Calculated properties

the interface between α-FeSi<sub>2</sub> and CdTe(001) was studied in r2SCAN with HSE06 band edges (remark: this method failed a lab check: a barrier's change between two contacts on one III–V crystal; this method failed a lab check: a barrier's change between two nitrides or other such compounds on Si or Ge), where its n-type barrier height equals 0.539 eV and its p-type barrier height equals 0.704 eV.